Simulation summary

Task: estimate the PBEsol on HSE06 geometries result for Sc on Hf's site next to Ta on Hf's site in HfO2 [Pca21] (charge -1, spin 1/2, about C1 symmetry, nucleus: Sc with 7 O at 2.12 to 2.34 Å, part of the defect, 3.67 Å from the atom with the most spin) (remark: transition-metal guests' couplings missed their lab check; the electron may be partly the host's own).
Answer: Fermi contact hyperfine coupling of ⁴⁵Sc 0.47 MHz and ⁴⁵Sc dipolar hyperfine coupling constant T (A∥ = a_iso + 2T) 0.46 MHz

Task: estimate the HSE06 result for Sc on Al's site next to a vacancy of N in wurtzite AlN [P63mc] (charge 0, spin 1/2, about Cs symmetry, nucleus: Sc with 4 N at 2.08 to 2.88 Å, part of the defect and with the most spin) (remark: transition-metal guests' couplings missed their lab check; the orbital term is left out, and may be large).
Answer: Fermi contact hyperfine coupling of ⁴⁵Sc 12.5 MHz and ⁴⁵Sc dipolar hyperfine coupling constant T (A∥ = a_iso + 2T) 28.2 MHz